ordered Ge0.2Si0.8 [Cm], neutral Si vacancy (V_Si) (site 4 of 8), germanium-rich, 30 atoms/cell by DFT (r2SCAN) (remark: doubtful: it includes the strain energy of another functional's geometry) → formation enthalpy 3.30 eV
stannite SnHgCu2Se4, neutral native Se interstitial (Se_i), 32-atom supercell, elemental reference states by PW91 (remark: doubtful: it includes the strain energy of another functional's geometry) → formation enthalpy 2.27 eV
PtTiSi [Pnma], neutral Pt on the Si site (Pt_Si), 24-atom supercell, elemental reference states by DFT-PBEsol → formation enthalpy 2.12 eV
Nb5TaAs6 [P-6m2], neutral Nb vacancy (V_Nb) (site 2 of 3), 36-atom supercell, elemental reference states by DFT-PBEsol → formation enthalpy 4.08 eV
2H-ZnSe, neutral Se vacancy (V_Se), selenium-rich, 36 atoms/cell by PBE+D4 (remark: doubtful: it includes the strain energy of another functional's geometry) → formation enthalpy 3.78 eV
Na2Te [Fm-3m], neutral Na vacancy (V_Na), tellurium-rich, 24 atoms/cell by DFT-PBE → formation enthalpy 1.13 eV
PtSn2S3Se3, neutral S vacancy (V_S) (site 1 of 3) in a sheet, 27-atom supercell, elemental reference states by MACE-MPA-0 (machine-learned potential) → formation enthalpy 1.20 eV
CuAu-ordered Ga2PAs [P-4m2], neutral Ga vacancy, 32-atom cell, from the pure elements by DFT-PBEsol → formation enthalpy 3.76 eV